Computed values

Q: What does r²SCAN on r²SCAN+rVV10 geometries give for a surface O atom (bonded to H and Hf; accepting an H bond from O, donating an H bond to O; 1.5 Å below the surface's top heavy atom; one of 2 alike) of amorphous HfO2 with 6.7 OH per nm² (remark: one small patch, and a learned potential made the glass)?
A: The net Bader charge of the oxygen atom in the ground state is -1.32 e, the Q$_{Bader}$ of O (final state, incl. core-hole charge) is -0.79 e and the max–min spread in initial-state O 1s chemical shifts among like atoms is 0.22 eV.

Task: estimate the r²SCAN+rVV10//rev-vdW-DF2 result for CH$_{2}$C(O)CHC(CH$_{2}$)O(a) → CH$_{2}$C(O)CHCO(a) + CH$_{2}$(a) on the nickel (111) surface (remark: not checked against measurements).
Answer: Δ$_{r}$E for separately adsorbed species 0.48 eV

Task: estimate the transition-state theory on HSE06-D3(BJ)//r²SCAN+rVV10 result for the etch step (*Ge)(*GeH)2GeH + NH3(g) → (*Ge)(*GeH)GeH(NH2) + *GeH2 (NH3 breaking the Ge-Ge chain bond) on H/Ge(110) at a coverage of one H on every top-layer Ge atom (simulation cell of 1.36 nm²) (remark: r2SCAN+rVV10 missed its lab check on barriers).
Answer: log10 of the rate of passage through the TS in s⁻¹ per free site from the gas-phase reactant at 1 Torr and 25 °C -26.8, log10 of the rate of passage through the TS in s⁻¹ per free site from the gas-phase reactant at 1 Torr and 250 °C -14.3, log10 of the rate of passage through the TS in s⁻¹ per free site from the gas-phase reactant at 1 Torr and 600 °C -7.5 and common logarithm of the rate coefficient in s⁻¹ for crossing the barrier from the adsorbed state at 25 °C -20.4

Q: What does rev-vdW-DF2 give for Al(CH3CH(CH2)CH3)(N(CH3)2) adsorbed on Al-terminated Al3Ti(110) (remark: this method missed its lab check)?
A: The formation energy relative to Al(s), CH$_{4}$(g), NH$_{3}$(g) and H$_{2}$(g) is 2.28 eV.

Q: What does LAK give for Zr5CuBi3 (P63/mcm) (r2SCAN structure)?
A: The ballistic conductance per unit area across the (0001) plane is 0.434 ×10¹⁵ S/m², the ballistic conductance per unit area across the (10$\bar{1}$0) plane is 0.215 ×10¹⁵ S/m², the ballistic conductance per unit area across the (11$\bar{2}$0) plane is 0.219 ×10¹⁵ S/m² and the ballistic conductance per unit area across the (10$\bar{1}$1) plane is 0.379 ×10¹⁵ S/m².

Task: estimate the r²SCAN on r²SCAN+rVV10 geometries result for a surface Si atom (bonded to 3 Si, and to Cl of the adsorbate; 0.6 Å below the adsorbate-free surface's top heavy atom) beside intact adsorbed SiMe2Cl2 on clean Si(100)-p(2×2) surface with asymmetric dimers (0.85 nm⁻² coverage) (remark: at best metastable, as a reacted form is lower).
Answer: net Bader charge of the silicon atom in the ground state -0.17 e and Q$_{Bader}$ of Si (final state, incl. core-hole charge) -0.84 e

Task: estimate the one-shot HSE06 on r²SCAN+rVV10 orbitals and geometries result for a free-standing (-101) film of 6 cation layers cut from monoclinic (P21/c) Hf0.5Zr0.5O2 (Hf and Zr in alternate planes, bare) (remark: not checked against measurements; the k-mesh can miss a band edge).
Answer: electron affinity measured from the bulk E$_{C}$ to the mean of the two surface vacuum levels 2.08 eV

Q: What does ωB97M-V/SMD//B3LYP-D4 give for Si nitride Si-N scission by HCl (Si(NH$_{2}$)$_{3}$-NH$_{2}$ cluster, aqueous phase) (direct reaction with 1 M pre-associated etchant without forming an adduct, 3 extra explicit solvent waters) (remark: this method missed its lab check; the change with temperature is unreliable; a lower path may exist; ωB97M-V's Si-N barriers are far below those from measured etch rates)?
A: The effective activation Gibbs energy at 80 °C (maximum rise above the lowest preceding minimum, reactants included) is 49.1 kJ/mol and the per-bond log10 TST rate (rate in s⁻¹) for 1 M preassociated etchant at T = 80 °C is 5.6.

Q: What does transition-state theory on r²SCAN+rVV10 give for the reaction O-ZrCl3* + H2O → O-ZrCl2(OH)* + HCl (co-reactant's ligand exchange; following O-H* + ZrCl4 → O-ZrCl3* + HCl; the grafted Zr is bonded to one O and one OH of the surface) on OH-terminated amorphous InGaZnO$_{4}$ (6.9 OH/nm²) (A = 1.16 nm² per surface cell) (remark: this method missed its lab check on barriers; a higher saddle may lie on the way; one patch of a glass that a learned potential made; other bonds change too; the products lie above the transition state; the reference surface relaxed to a lower form)?
A: The log rate (base 10, s⁻¹ per free site) with the gas at 1 Torr as the initial state, at 200 °C is 1.1, the log rate (base 10, s⁻¹ per free site) with the gas at 1 Torr as the initial state, at 300 °C is 1.5, the log rate (base 10, s⁻¹ per free site) with the gas at 1 Torr as the initial state, at 400 °C is 1.8, the log10 of the rate coefficient in s⁻¹ for crossing the barrier out of the adsorbed state at 100 °C is -0.6, the log10 of the rate coefficient in s⁻¹ for crossing the barrier out of the adsorbed state at 200 °C is 2.4 and the log10 of the rate coefficient in s⁻¹ for crossing the barrier out of the adsorbed state at 300 °C is 4.3.

Task: estimate the TASK on r²SCAN geometries result for GaAs (F-43m) with S replacing 3.12% of the As atoms (6.9×10²⁰ cm⁻³) (periodic neutral impurities, r2SCAN lattice of the undoped host, spin-orbit coupling neglected) (remark: not checked against measurements; the sampled k-points may miss some valleys).
Answer: Fermi level position above the CBM 0.683 eV

Q: What does r²SCAN+rVV10 give for polar orthorhombic (Pca21) HfO$_{2}$ with Ce on 6.25% of the cation sites ((001)-oriented film, ε = +1% (biaxial), one Hf$_{30}$Ce$_{2}$O$_{64}$ special quasirandom structure, monodomain, x1 along the long cell axis, x3 along P referenced to fluorite)?
A: The clamped-ion piezoelectric coefficient e33 is 0.60 C m⁻², the ion-relaxation contribution to e33 is -2.39 C m⁻² and the clamped-ion elastic stiffness C33 is 435 GPa.

Task: estimate the PBE0-D3(BJ)//ωB97X-D3(BJ) result for the gas-phase ion-pair formation e⁻ + CF3CN → CF3C⁻ + N⁺ + e⁻ (parent molecule: trifluoroacetonitrile) (remark: not checked against measurements).
Answer: thermochemical threshold at 0 K 21.26 eV

Q: What does r²SCAN-D4//ωB97X-D3(BJ) give for gaseous c-C4H2F4 (name: 3,3,4,4-tetrafluorocyclobutene) (remark: not checked against measurements)?
A: The adiabatic ionization potential with rearrangement of the cation is 9.99 eV and the vertical photodetachment energy of the anion is 0.95 eV.

Q: What does LAK on r²SCAN geometries give for an O atom (bonded to 2 In and 2 Zn at 2.01 to 2.18 Å) in amorphous InGaZnO_x (In/Ga/Zn molar ratio 1/1/4) (quenched structure 2, no defects) (remark: such values missed their lab check; a learned potential made the glass)?
A: The ¹⁷O NMR quadrupolar coupling parameter C_Q is -2.80 MHz.

Q: What does CCSD(T)//ωB97X-D3(BJ) give for e + CoF$_{3}$ → F + CoF$_{2}$+ + 2e (dissociative ionization, gas phase) (remark: not checked against measurements)?
A: The thermochemical threshold at 0 K is 14.28 eV.

Task: estimate the PBEsol + Kubo-Greenwood result for nickel atoms randomly occupying aluminum lattice sites in Al$_{3}$Ni (Pnma, No. 62) (mean over directions with stationary atoms, defect-to-lattice-site ratio 6.2:100, or 8% of the aluminum positions) (remark: not checked against measurements; the lattice partly rebuilt itself on relaxing; a cell changed shape, which a film might not allow).
Answer: residual electrical resistivity 59.5 micro-ohm cm and specific residual resistivity of the defects ρ$_{0}$/c 9.5 μΩ cm per % of sites

Q: What does r²SCAN ΔSCF on r²SCAN+rVV10 geometries give for a surface Ru atom (bonded to 9 Ru, and to W of the adsorbate; level with the adsorbate-free surface's top heavy atom; one of 2 alike) beside the adsorbed product of the step WCl4* → WCl3* + Cl* (earlier: WCl5 dissociates at its bond to Cl) on clean Ru(0001) (0.99 nm⁻² coverage) (remark: its lab check passed, but had no case like this; the product may have lower forms)?
A: The Ru 3d5/2 core-level binding energy relative to E$_{F}$ (calibrated against one experimental peak) is 279.74 eV, the ΔBE(Ru 3d5/2) vs. the substrate peak is -0.26 eV, the Ru 3d5/2 XPS shift due to initial-state effects, measured from the substrate's own peak is -0.30 eV and the final-state contribution to the Ru 3d5/2 core-level shift relative to the substrate peak is 0.04 eV.

Q: What does PBE0-D3(BJ)/SMD//B3LYP-D4 give for W–O bond cleavage in WO$_{2}$(OH)-OWO$_{2}$OH (a cluster model of WO$_{3}$) by H$_{2}$SO$_{4}$ in aqueous solution (with 3 extra explicit solvent waters and 1 molar etchant (already assembled), an alternative to the lowest-lying pathway found, new ligand first attaches to the metal center) (remark: this method missed its lab check; rough, as a constrained structure stands in for a saddle; the metal has fewer neighbors than in many solids, so may react far more easily than its film; the metal may hold too few waters; ωB97M-V's barriers on metals are below measured ones; forms with a further bridge, which can be much lower, were left out)?
A: The effective activation Gibbs energy at 25 °C (maximum rise above the lowest preceding minimum, reactants included) is 47.9 kJ/mol.

Q: What does RPBE//rev-vdW-DF2 give for SiH$_{2}$I$_{2}$_ads → SiH$_{2}$I_ads + I_ads on silicon-terminated tetragonal WSi$_{2}$(112)?
A: The transition-state energy relative to the gas-phase reactant is 0.51 eV.

Task: estimate the HSE06 ΔSCF on r²SCAN geometries result for an O atom (of a hydroxyl; neighbours Zn at 1.96 Å (which has 4 O), In at 2.20 Å (6 O), In at 2.63 Å (6 O); H at 0.997 Å; 1.0 Å from the defect) at interstitial H (charge +1; as a hydroxyl; nearest metals Zn at 2.4 Å, In at 2.5 Å, In at 2.8 Å, In at 3.0 Å and In at 3.1 Å) in amorphous InGaZnO_x (In/Ga/Zn molar ratio 5/1/3) (remark: a learned potential made the glass; without the cell's charged background, about 0.2 eV higher per unit of positive charge).
Answer: O 1s binding energy relative to the average for oxygen in the defect-free film 0.94 eV

Task: estimate the HSE06 result for SrNi$_{2}$Ge (P6$_{3}$/mmc, No. 194) (remark: not checked against measurements).
Answer: total Fermi surface area, summed over both spins 28.5 Å⁻², v$_{F}$ (Fermi-surface average) 8.04 ×10⁵ m/s and density of states at the Fermi level 0.430 states/(eV atom)

Q: What does harmonic transition-state theory on r²SCAN+rVV10//rev-vdW-DF2 give for the conversion of adsorbed CH$_{3}$OH and adsorbed fluorine into adsorbed CH$_{3}$O and adsorbed HF on Mo(321) (remark: the same calculation in rev-vdW-DF2 missed its lab check on barriers)?
A: The log₁₀(k$_{1}$/s⁻¹), forward step, per site with θ = 1 for each adsorbed reactant, T = 200 °C is 5.0, the log₁₀(k$_{1}$/s⁻¹), forward step, per site with θ = 1 for each adsorbed reactant, T = 300 °C is 6.3, the log₁₀(k$_{1}$/s⁻¹), forward step, per site with θ = 1 for each adsorbed reactant, T = 400 °C is 7.3 and the log10 k$_{b}$ (s⁻¹ per site, unit coverages) at 300 °C is 9.5.

Task: estimate the HSE06 on r²SCAN geometries result for a Zn atom (bonded to 4 O; 3.38 Å from the defect) at an O vacancy (charge +2; the missing O was bonded to 1 Ga and 2 Zn; nearest metals Zn at 2.0 Å, Ga at 2.0 Å, Zn at 2.5 Å, Zn at 3.2 Å and Ga at 3.2 Å) in amorphous gallium zinc oxide with an atomic Ga:Zn ratio of 1:5 (remark: such values missed their lab check; a learned potential made the glass; the sign means little, as η is near 1).
Answer: nuclear quadrupole coupling constant C_Q of ⁶⁷Zn -41.0 MHz

Q: What does DD-r²SCAN give for a tantalum atom occupying a gallium lattice site in hexagonal gallium nitride (spin-polarized, total moment 0 μB at charge state +2 and 1 μB at charge state +1)?
A: The mass-weighted lattice relaxation ΔQ between the +2 and +1 charge states is 1.71 amu^½ Å and the largest atom displacement on changing charge state, +2/+1 is 0.10 Å.